| crystal | case | method | remark | In 3d core-level binding energy shift relative to the In average in the defect-free film [eV] |
|---|---|---|---|---|
| amorphous In-Zn oxide (In:Zn = 5:1) | In atom (neighbours O at 2.05, 2.07, 2.09, 2.24 and 2.47 Å; nearest metal In at 3.13 Å), defect-free, quenched sample 7 | LAK ΔSCF on r²SCAN geometries | not checked against measurements; a learned potential made the glass | 0.28 |
| amorphous InGaZnO4 generated with a cooling rate of 270 K/ps | In atom (neighbours O at 2.03, 2.07, 2.15, 2.22 and 2.27 Å; nearest metal Ga at 3.01 Å; 2.2 Å from the defect) at an O vacancy (charge +2; the missing O was bonded to 1 In, 1 Ga and 1 Zn; nearest metals Zn at 1.9 Å, In at 2.2 Å, Zn at 2.5 Å, Ga at 3.1 Å and Zn at 3.4 Å) | LAK ΔSCF on r²SCAN geometries | not checked against measurements; a learned potential made the glass; includes a lasting rearrangement of the glass; without the cell's charged background, about 0.2 eV higher per unit of positive charge | 0.13 |
| amorphous In-Ga-Zn oxide (In:Ga:Zn = 2:1:1) | In atom (with a share of the trapped electrons; neighbours O at 2.19, 2.25, 2.25, 2.31 and 2.32 Å; nearest metal In at 2.85 Å; 3.73 Å from the defect) at an O vacancy holding one H (charge -1; as H on metal; the missing O was bonded to 1 In and 2 Ga; nearest metals Ga at 1.9 Å, Ga at 2.0 Å, In at 2.3 Å, In at 3.0 Å and Zn at 3.5 Å) | LAK ΔSCF on r²SCAN geometries | not checked against measurements; a learned potential made the glass; it may ionize in a larger cell; metals trap two of the electrons, and in HSE06 such forms are almost never as stable as charge +1; without the cell's charged background, about 0.2 eV higher per unit of positive charge | -0.45 |
| In2O3 in the amorphous phase | In atom (neighbours O at 2.05, 2.06, 2.19 and 2.48 Å; H at 1.82 Å; nearest metal In at 3.14 Å; 1.82 Å from the defect) at an O vacancy holding two H (charge +2; as one H on metal and a hydroxyl; the missing O was bonded to 4 In; nearest metals In at 2.0 Å, In at 2.3 Å, In at 2.4 Å, In at 2.9 Å and In at 4.0 Å) | r²SCAN ΔSCF | not checked against measurements; a learned potential made the glass; without the cell's charged background, about 0.2 eV higher per unit of positive charge | 0.67 |
| amorphous In-Ga-Zn-O (In:Ga:Zn = 5:1:6) | In atom (neighbours O at 2.04, 2.04, 2.06 and 2.06 Å; nearest metal Ga at 3.16 Å; 2.24 Å from the defect) at an O vacancy (charge +2; the missing O was bonded to 2 In and 2 Zn; nearest metals Zn at 2.2 Å, In at 2.2 Å, Zn at 2.6 Å, In at 2.6 Å and Ga at 3.3 Å) | r²SCAN ΔSCF | not checked against measurements; a learned potential made the glass; without the cell's charged background, about 0.2 eV higher per unit of positive charge | 0.67 |
| amorphous indium gallium oxide with an atomic In:Ga ratio of 3:1 | In atom (with a share of the trapped electrons; neighbours O at 2.09, 2.15, 2.16 and 2.27 Å; nearest metal In at 2.87 Å; 1.8 Å from the defect) at an O vacancy (charge 0; the missing O was bonded to 3 In and 1 Ga; nearest metals In at 1.8 Å, In at 2.0 Å, Ga at 2.1 Å, In at 2.7 Å and Ga at 3.7 Å) | HSE06 ΔSCF on r²SCAN geometries | not checked against measurements; a learned potential made the glass; it may ionize in a larger cell | -0.60 |
| amorphous In-Ga-Zn-O (In:Ga:Zn = 3:1:1) | In atom (neighbours O at 2.11, 2.14, 2.16, 2.21, 2.28 and 2.44 Å; nearest metal Ga at 3.15 Å; 3.12 Å from the defect) at interstitial H (charge +1; as a hydroxyl; nearest metals Zn at 2.2 Å, In at 2.4 Å, In at 2.6 Å, Ga at 2.6 Å and In at 2.9 Å) | r²SCAN ΔSCF | not checked against measurements; a learned potential made the glass; without the cell's charged background, about 0.2 eV higher per unit of positive charge | 0.26 |
| amorphous In-Ga-Zn-O (In:Ga:Zn = 3:2:1) | In atom (with a share of the trapped electrons; neighbours O at 2.05, 2.23, 2.25 and 2.27 Å; nearest metal Ga at 2.84 Å; 1.78 Å from the defect) at an O vacancy with one H 2.0 Å away (charge -1; as H on metal; the missing O was bonded to 3 In and 1 Ga; the metals nearest to the vacant site are Ga at 1.8 Å, In at 1.8 Å, In at 2.2 Å, In at 2.4 Å and Ga at 3.8 Å) | HSE06 ΔSCF on r²SCAN geometries | not checked against measurements; a learned potential made the glass; it may ionize in a larger cell; metals trap two of the electrons, and in HSE06 such forms are almost never as stable as charge +1; without the cell's charged background, about 0.2 eV higher per unit of positive charge | -0.85 |
| amorphous indium gallium oxide with an atomic In:Ga ratio of 2:1 | In atom (with a share of the trapped electrons; neighbours O at 2.16, 2.18, 2.18 and 2.21 Å; nearest metal In at 2.83 Å; 2.98 Å from the defect) at interstitial H (charge -1; as a hydroxyl; nearest metals In at 2.8 Å, In at 2.9 Å, Ga at 2.9 Å, In at 3.0 Å and In at 3.1 Å) | HSE06 ΔSCF on r²SCAN geometries | not checked against measurements; a learned potential made the glass; metals trap two of the electrons, and in HSE06 such forms are almost never as stable as charge +1; includes a lasting rearrangement of the glass; without the cell's charged background, about 0.2 eV higher per unit of positive charge | -0.19 |
| amorphous indium zinc oxide with an atomic In:Zn ratio of 2:1 | In atom (neighbours O at 2.14, 2.18, 2.19, 2.20, 2.26 and 2.28 Å; nearest metal In at 2.95 Å), defect-free, melt-quenched sample 6 | r²SCAN ΔSCF | not checked against measurements; a learned potential made the glass | -0.15 |
| amorphous In-Ga-Zn-O (In:Ga:Zn = 10:1:1) | In atom (neighbours O at 2.09, 2.15, 2.16 and 2.21 Å; H at 1.74 Å; nearest metal Zn at 3.12 Å; 1.74 Å from the defect) at an O vacancy holding one H (charge -1; as H on metal; the missing O was bonded to 4 In; nearest metals In at 2.0 Å, In at 2.0 Å, In at 2.5 Å, In at 2.5 Å and Zn at 3.4 Å) | HSE06 ΔSCF on r²SCAN geometries | not checked against measurements; a learned potential made the glass; it may ionize in a larger cell; metals trap two of the electrons, and in HSE06 such forms are almost never as stable as charge +1; without the cell's charged background, about 0.2 eV higher per unit of positive charge | -0.42 |
| amorphous In-Ga-Zn oxide (In:Ga:Zn = 2:3:1) | In atom (with a share of the trapped electrons; neighbours O at 2.12, 2.13, 2.15 and 2.16 Å; nearest metal In at 2.84 Å; 2.08 Å from the defect) at an O vacancy (charge 0; the missing O was bonded to 3 In; nearest metals In at 1.4 Å, In at 2.1 Å, In at 2.2 Å, Ga at 3.1 Å and Zn at 3.3 Å) | LAK ΔSCF on r²SCAN geometries | not checked against measurements; a learned potential made the glass | -0.25 |
| amorphous In-Ga oxide (In:Ga = 1:1) | In atom (neighbours O at 2.08, 2.10, 2.12, 2.16 and 2.17 Å; nearest metal Ga at 3.26 Å; 1.92 Å from the defect) at an O vacancy (charge +2; the missing O was bonded to 1 In and 2 Ga; nearest metals Ga at 1.8 Å, In at 1.9 Å, Ga at 2.9 Å, Ga at 3.2 Å and In at 3.7 Å) | HSE06 ΔSCF on r²SCAN geometries | not checked against measurements; a learned potential made the glass; without the cell's charged background, about 0.2 eV higher per unit of positive charge | 0.14 |
| amorphous In-Ga-Zn-O (In:Ga:Zn = 2:1:2) | In atom (with a share of the trapped electrons; neighbours O at 2.16, 2.25, 2.28 and 2.31 Å; nearest metal Zn at 3.08 Å; 3.91 Å from the defect) at interstitial H (charge -1; as a hydroxyl; nearest metals In at 2.6 Å, In at 2.7 Å, Ga at 2.7 Å, In at 2.8 Å and In at 3.0 Å) | r²SCAN ΔSCF | not checked against measurements; a learned potential made the glass; it may ionize in a larger cell; metals trap two of the electrons, and in HSE06 such forms are almost never as stable as charge +1; includes a lasting rearrangement of the glass; without the cell's charged background, about 0.2 eV higher per unit of positive charge | -0.68 |
| amorphous In-Ga-Zn oxide (In:Ga:Zn = 4:1:1) | In atom (with a share of the trapped electrons; neighbours O at 2.09, 2.13 and 2.16 Å; nearest metal In at 2.85 Å; 2.69 Å from the defect) at interstitial H (charge -1; as a hydroxyl; nearest metals Ga at 2.4 Å, In at 2.7 Å, In at 2.7 Å, In at 2.9 Å and In at 3.1 Å) | LAK ΔSCF on r²SCAN geometries | not checked against measurements; a learned potential made the glass; metals trap two of the electrons, and in HSE06 such forms are almost never as stable as charge +1; includes a lasting rearrangement of the glass; without the cell's charged background, about 0.2 eV higher per unit of positive charge | 0.58 |